Calculated properties

With rVV10, we obtain for SbNiS3 (#12) (under 1.5 GPa pressure) an atomic volume of 20 A^3/atom.